{"formula": "the reaction C2H5* → CH3* + CH2* on Ru(0001)", "xc": "rev-vdW-DF2", "remark": "this method missed its lab check", "activation energy from the adsorbed reactant [eV]": 0.95}
{"formula": "loss of one O atom from adsorbed MoO2F to the Mo(110) surface, leaving MoOF* and O*", "xc": "rev-vdW-DF2", "remark": "this method missed its lab check", "activation energy from the adsorbed reactant [eV]": 0.25}
{"formula": "Rh(CH3)Cl2* → RhCl2* + CH3* on Rh(111)", "xc": "r²SCAN+rVV10//rev-vdW-DF2", "remark": "the same calculation in rev-vdW-DF2 missed its lab check; the slab's lower magnetic state isn't used", "activation energy from the adsorbed reactant [eV]": 0.34}